Calculated properties

Compound  Symmetry  Case  Method  Mean atomic volume [Å3/atom]
ordered K₀.₅Na₀.₅NbO₃  Pm, monoclinic  (001)-plane biaxial strain: -2.25%  r²SCAN  12.6